Relaxed structures from a DFT study of these cases, among others:
- the reaction 1/2 I2(g) → I(surface) on initially bare Pt(111), after adsorbing 1.2 I per nm²
- the reaction I(g) → I(surface) on initially bare Pt(111), after adsorbing 1.2 I per nm²
- the reaction HI(g) → I(surface) + 1/2 H2(g) on initially bare Pt(111), after adsorbing 1.2 I per nm²
- the removal of one surface atom as Pt(g) on initially bare Pt(111), after adsorbing 1.2 I per nm²
- the removal of one surface atom as Pt(g) on bare Pt(111)
- the reaction 1/2 I2(g) → I(surface) on initially bare Pt(111), after adsorbing 3.7 I per nm²
- the reaction I(g) → I(surface) on initially bare Pt(111), after adsorbing 3.7 I per nm²
- the reaction HI(g) → I(surface) + 1/2 H2(g) on initially bare Pt(111), after adsorbing 3.7 I per nm²

They can include metastable forms and reference structures, such as a clean host or a free molecule. Learned potentials proposed many of the starting structures, and made any amorphous part.

The surface at one coverage (IPt60, net moment 11.1 μB), relaxed in r2SCAN+rVV10 with the first 24 atoms held:
61
Lattice="9.615 0 0 -4.8075 8.3268 0 0 0 29" pbc="T T F"
Pt 3.205 0 2
Pt 8.012 0 2
Pt 0.801 1.388 2
Pt 5.609 1.388 2
Pt -1.603 2.776 2
Pt 3.205 2.776 2
Pt 0.801 4.163 2
Pt 5.609 4.163 2
Pt -1.603 5.551 2
Pt 3.205 5.551 2
Pt -4.006 6.939 2
Pt 0.801 6.939 2
Pt 1.603 0 4.266
Pt 6.41 0 4.266
Pt -0.801 1.388 4.266
Pt 4.006 1.388 4.266
Pt 1.603 2.776 4.266
Pt 6.41 2.776 4.266
Pt -0.801 4.163 4.266
Pt 4.006 4.163 4.266
Pt -3.205 5.551 4.266
Pt 1.603 5.551 4.266
Pt -0.801 6.939 4.266
Pt 4.006 6.939 4.266
Pt 4.804 0.002 6.514
Pt 2.406 1.386 6.514
Pt 7.21 1.386 6.51
Pt 0.008 2.757 6.516
Pt 4.816 2.791 6.516
Pt -2.401 4.163 6.515
Pt 2.403 4.162 6.51
Pt -0.004 5.547 6.515
Pt 4.806 5.554 6.515
Pt -2.405 6.938 6.522
Pt 2.383 6.937 6.517
Pt 4.805 8.322 6.515
Pt 5.606 1.391 8.748
Pt 3.208 2.776 8.748
Pt 8.015 2.768 8.748
Pt 0.8 4.153 8.748
Pt 3.196 5.55 8.748
Pt 3.196 8.321 8.748
Pt 0.81 1.364 8.796
Pt 5.618 4.18 8.796
Pt -1.607 5.551 8.777
Pt 0.775 6.935 8.796
Pt 5.61 6.936 8.777
Pt -1.607 8.32 8.776
Pt 4.017 1.408 11.04
Pt -0.79 4.128 11.038
Pt 3.969 6.932 11.038
Pt 6.436 0.011 11.063
Pt 1.542 0.09 11.077
Pt 8.777 1.398 11.062
Pt 6.404 2.733 11.062
Pt 1.598 2.804 11.063
Pt 3.971 4.138 11.063
Pt 6.349 5.448 11.076
Pt 1.629 5.525 11.063
Pt -0.694 6.932 11.077
I -2.408 6.933 13.113

The surface at one coverage (I3Pt60), relaxed in r2SCAN+rVV10 with the first 24 atoms held:
63
Lattice="9.615 0 0 -4.8075 8.3268 0 0 0 29" pbc="T T F"
Pt 3.205 0 2
Pt 8.012 0 2
Pt 0.801 1.388 2
Pt 5.609 1.388 2
Pt -1.603 2.776 2
Pt 3.205 2.776 2
Pt 0.801 4.163 2
Pt 5.609 4.163 2
Pt -1.603 5.551 2
Pt 3.205 5.551 2
Pt -4.006 6.939 2
Pt 0.801 6.939 2
Pt 1.603 0 4.266
Pt 6.41 0 4.266
Pt -0.801 1.388 4.266
Pt 4.006 1.388 4.266
Pt 1.603 2.776 4.266
Pt 6.41 2.776 4.266
Pt -0.801 4.163 4.266
Pt 4.006 4.163 4.266
Pt -3.205 5.551 4.266
Pt 1.603 5.551 4.266
Pt -0.801 6.939 4.266
Pt 4.006 6.939 4.266
Pt 4.807 -0.001 6.513
Pt 9.604 0 6.518
Pt 2.409 1.397 6.518
Pt 7.216 1.378 6.518
Pt 0 2.775 6.513
Pt 4.797 2.775 6.518
Pt -2.398 4.173 6.518
Pt 2.409 4.154 6.518
Pt -0.011 5.551 6.518
Pt 4.807 5.551 6.513
Pt -2.398 6.929 6.518
Pt 2.409 6.948 6.518
Pt 3.209 -0.001 8.747
Pt 0.798 1.391 8.747
Pt 5.606 1.383 8.746
Pt -1.598 2.775 8.747
Pt 0.798 4.158 8.746
Pt 5.606 4.167 8.747
Pt 3.209 5.55 8.747
Pt 0.798 6.942 8.747
Pt 5.606 6.934 8.746
Pt 8.012 -0.001 8.848
Pt 3.205 2.775 8.848
Pt -1.603 5.551 8.848
Pt 6.409 2.774 10.999
Pt 1.602 5.549 10.999
Pt -3.206 8.325 10.999
Pt 3.987 1.417 11.086
Pt 8.795 1.355 11.086
Pt 1.638 2.774 11.086
Pt 3.988 4.131 11.086
Pt -0.82 4.193 11.086
Pt -3.169 5.549 11.086
Pt -0.82 6.906 11.086
Pt 3.987 6.969 11.086
Pt 1.638 8.325 11.086
I -0.001 2.774 13.231
I 4.807 5.548 13.232
I -0.001 8.324 13.231

A gas (I2Pt, net moment 2 μB), relaxed in r2SCAN+rVV10:
3
I2Pt
Pt 0 0 0.005
I 2.445 -0.102 0.002
I -2.445 0.102 -0.008

The surface at one coverage (I4Pt60), relaxed in r2SCAN+rVV10 with the first 24 atoms held:
64
Lattice="9.615 0 0 -4.8075 8.3268 0 0 0 29" pbc="T T F"
Pt 3.205 0 2
Pt 8.012 0 2
Pt 0.801 1.388 2
Pt 5.609 1.388 2
Pt -1.603 2.776 2
Pt 3.205 2.776 2
Pt 0.801 4.163 2
Pt 5.609 4.163 2
Pt -1.603 5.551 2
Pt 3.205 5.551 2
Pt -4.006 6.939 2
Pt 0.801 6.939 2
Pt 1.603 0 4.266
Pt 6.41 0 4.266
Pt -0.801 1.388 4.266
Pt 4.006 1.388 4.266
Pt 1.603 2.776 4.266
Pt 6.41 2.776 4.266
Pt -0.801 4.163 4.266
Pt 4.006 4.163 4.266
Pt -3.205 5.551 4.266
Pt 1.603 5.551 4.266
Pt -0.801 6.939 4.266
Pt 4.006 6.939 4.266
Pt 4.807 0 6.509
Pt 9.614 0 6.509
Pt 2.403 1.387 6.541
Pt 7.21 1.388 6.54
Pt -0.001 2.775 6.509
Pt 4.807 2.775 6.508
Pt -2.405 4.163 6.509
Pt 2.403 4.163 6.508
Pt -0.001 5.551 6.541
Pt 4.806 5.551 6.54
Pt -2.404 6.938 6.509
Pt 2.403 6.939 6.509
Pt 0.783 1.385 8.774
Pt 5.591 1.385 8.773
Pt -1.597 2.787 8.774
Pt 3.211 2.787 8.774
Pt 0.807 4.147 8.774
Pt 5.614 4.148 8.773
Pt -1.621 5.548 8.774
Pt 3.187 5.549 8.773
Pt -4.001 6.951 8.774
Pt 0.807 6.95 8.774
Pt -1.597 8.31 8.774
Pt 3.21 8.311 8.773
Pt -0.752 1.383 11.058
Pt 4.055 1.383 11.058
Pt 1.573 2.815 11.058
Pt 6.381 2.815 11.058
Pt -0.832 4.112 11.059
Pt 3.976 4.112 11.058
Pt -3.157 5.546 11.058
Pt 1.651 5.546 11.058
Pt -0.83 6.979 11.058
Pt 3.977 6.979 11.057
Pt -3.235 8.275 11.059
Pt 1.572 8.275 11.059
I 2.4 1.38 13.223
I 7.207 1.378 13.223
I -0.004 5.542 13.223
I 4.806 5.542 13.223

A gas (I4Pt, net moment 2 μB), relaxed in r2SCAN+rVV10:
5
I4Pt
Pt -0.015 -0.013 -0.001
I 2.548 0.041 -0.018
I 0.049 2.552 -0.021
I -2.575 -0.004 0.017
I -0.007 -2.576 0.024

The surface at one coverage (I6Pt60), relaxed in r2SCAN+rVV10 with the first 24 atoms held:
66
Lattice="9.615 0 0 -4.8075 8.3268 0 0 0 29" pbc="T T F"
Pt 3.205 0 2
Pt 8.012 0 2
Pt 0.801 1.388 2
Pt 5.609 1.388 2
Pt -1.603 2.776 2
Pt 3.205 2.776 2
Pt 0.801 4.163 2
Pt 5.609 4.163 2
Pt -1.603 5.551 2
Pt 3.205 5.551 2
Pt -4.006 6.939 2
Pt 0.801 6.939 2
Pt 1.603 0 4.266
Pt 6.41 0 4.266
Pt -0.801 1.388 4.266
Pt 4.006 1.388 4.266
Pt 1.603 2.776 4.266
Pt 6.41 2.776 4.266
Pt -0.801 4.163 4.266
Pt 4.006 4.163 4.266
Pt -3.205 5.551 4.266
Pt 1.603 5.551 4.266
Pt -0.801 6.939 4.266
Pt 4.006 6.939 4.266
Pt 0.005 0.009 6.547
Pt 2.393 1.387 6.537
Pt 7.205 1.39 6.51
Pt 0.004 2.766 6.537
Pt 4.8 2.777 6.511
Pt 2.404 4.165 6.502
Pt 7.208 4.156 6.52
Pt 0.005 5.546 6.511
Pt 4.812 5.558 6.53
Pt -2.399 6.935 6.509
Pt 2.408 6.946 6.53
Pt -0.005 8.321 6.52
Pt -1.61 5.523 8.75
Pt 3.177 0.006 8.774
Pt 0.801 1.389 8.847
Pt 5.588 1.367 8.751
Pt -1.583 2.754 8.774
Pt 3.205 2.787 8.765
Pt 0.811 4.169 8.765
Pt 5.611 4.152 8.772
Pt 3.23 5.59 8.788
Pt 0.793 6.935 8.772
Pt 5.578 6.935 8.807
Pt 3.219 8.298 8.807
Pt 6.404 2.754 11.007
Pt 4.052 4.176 10.989
Pt 6.403 5.491 11.008
Pt 1.595 5.595 10.988
Pt -0.813 6.92 11.006
Pt 1.557 8.287 11.006
Pt 8.832 1.341 11.058
Pt 3.99 1.381 11.125
Pt 1.585 2.739 11.104
Pt -0.794 4.144 11.124
Pt -3.248 8.314 11.058
I 7.594 0.503 13.228
I 2.911 5.042 13.18
I -3.37 6.827 13.231
I 3.914 1.532 13.741
I -0.635 4.145 13.74
Pt 1.648 2.853 13.864
I 0.698 1.203 15.655

The surface at one coverage (I6Pt60), relaxed in r2SCAN+rVV10 with the first 24 atoms held:
66
Lattice="9.615 0 0 -4.8075 8.3268 0 0 0 29" pbc="T T F"
Pt 3.205 0 2
Pt 8.012 0 2
Pt 0.801 1.388 2
Pt 5.609 1.388 2
Pt -1.603 2.776 2
Pt 3.205 2.776 2
Pt 0.801 4.163 2
Pt 5.609 4.163 2
Pt -1.603 5.551 2
Pt 3.205 5.551 2
Pt -4.006 6.939 2
Pt 0.801 6.939 2
Pt 1.603 0 4.266
Pt 6.41 0 4.266
Pt -0.801 1.388 4.266
Pt 4.006 1.388 4.266
Pt 1.603 2.776 4.266
Pt 6.41 2.776 4.266
Pt -0.801 4.163 4.266
Pt 4.006 4.163 4.266
Pt -3.205 5.551 4.266
Pt 1.603 5.551 4.266
Pt -0.801 6.939 4.266
Pt 4.006 6.939 4.266
Pt 0.01 0.012 6.523
Pt 2.411 1.384 6.512
Pt 7.227 1.385 6.521
Pt -0.015 2.773 6.53
Pt 4.811 2.778 6.525
Pt 2.399 4.163 6.52
Pt 7.21 4.162 6.526
Pt 4.81 5.547 6.524
Pt -0.015 5.552 6.529
Pt -2.389 6.94 6.521
Pt 2.411 6.941 6.512
Pt 0.009 8.313 6.524
Pt 5.622 1.383 8.732
Pt 0.784 4.162 8.746
Pt -3.993 6.939 8.732
Pt 3.241 0.006 8.787
Pt 0.818 1.417 8.783
Pt 3.236 2.813 8.798
Pt 7.984 2.774 8.82
Pt 5.562 4.161 8.832
Pt -1.631 5.55 8.82
Pt 3.236 5.511 8.797
Pt 0.817 6.906 8.782
Pt 3.242 8.318 8.787
Pt 6.419 0.011 11.016
Pt 3.982 1.335 10.998
Pt 1.613 2.714 10.984
Pt 6.449 2.779 11.034
Pt -3.166 5.541 11.035
Pt 1.612 5.606 10.983
Pt 3.982 6.986 10.997
Pt -3.197 8.308 11.015
Pt -0.803 4.16 11.105
Pt -0.786 1.391 11.169
Pt -0.786 6.93 11.169
I 1.878 4.162 13.146
I 5.048 2.219 13.196
I 5.047 6.104 13.196
I -0.672 1.537 13.775
I -0.686 6.785 13.775
Pt -0.655 4.161 13.874
I 7.06 4.158 15.665

A gas (IPt, net moment 1 μB), relaxed in r2SCAN+rVV10:
2
IPt
Pt 0 0.008 -1.2
I 0 -0.008 1.2

The surface at one coverage (I9Pt60), relaxed in r2SCAN+rVV10 with the first 24 atoms held:
69
Lattice="9.615 0 0 -4.8075 8.3268 0 0 0 29" pbc="T T F"
Pt 3.205 0 2
Pt 8.012 0 2
Pt 0.801 1.388 2
Pt 5.609 1.388 2
Pt -1.603 2.776 2
Pt 3.205 2.776 2
Pt 0.801 4.163 2
Pt 5.609 4.163 2
Pt -1.603 5.551 2
Pt 3.205 5.551 2
Pt -4.006 6.939 2
Pt 0.801 6.939 2
Pt 1.603 0 4.266
Pt 6.41 0 4.266
Pt -0.801 1.388 4.266
Pt 4.006 1.388 4.266
Pt 1.603 2.776 4.266
Pt 6.41 2.776 4.266
Pt -0.801 4.163 4.266
Pt 4.006 4.163 4.266
Pt -3.205 5.551 4.266
Pt 1.603 5.551 4.266
Pt -0.801 6.939 4.266
Pt 4.006 6.939 4.266
Pt 0.01 0.006 6.52
Pt 4.813 0.001 6.505
Pt 2.416 1.4 6.547
Pt 7.213 1.397 6.51
Pt 0.009 2.767 6.531
Pt 2.421 4.148 6.545
Pt 7.194 4.152 6.51
Pt 0.004 5.529 6.495
Pt -2.403 6.948 6.497
Pt 2.423 6.922 6.517
Pt 4.797 2.781 6.554
Pt 4.798 5.549 6.563
Pt -1.631 5.546 8.711
Pt 0.802 6.91 8.714
Pt 3.204 0.011 8.773
Pt 0.812 1.393 8.805
Pt 5.598 1.366 8.757
Pt -1.596 2.771 8.782
Pt 0.824 4.156 8.774
Pt 5.591 4.175 8.817
Pt 5.569 6.948 8.798
Pt 3.222 8.283 8.759
Pt 3.217 2.788 8.911
Pt 3.222 5.572 8.896
Pt 1.581 8.301 10.943
Pt 1.546 0.011 11.011
Pt 8.764 1.33 11.012
Pt 6.354 2.784 11.037
Pt -0.877 4.114 11.027
Pt 6.348 5.529 11.029
Pt 1.694 5.561 11.033
Pt -0.823 6.997 10.952
Pt 3.989 1.419 11.203
Pt 1.545 2.753 11.162
Pt 3.979 4.19 11.215
I 7.808 0.08 13.119
I 0.024 5.663 13.078
I -3.29 6.982 13.238
I 0.908 2.379 13.689
I 4.464 1.076 13.763
I 3.961 4.699 13.765
Pt 2.998 2.716 15.248
I 1.623 4.529 16.645
I 2.036 0.673 16.686
I 5.107 2.955 16.86

A gas (I3Pt, net moment 1 μB), relaxed in r2SCAN+rVV10:
4
I3Pt
Pt 0 -0.235 -0.116
I 2.373 -0.996 0.076
I -0.001 2.233 -0.04
I -2.371 -1.002 0.08
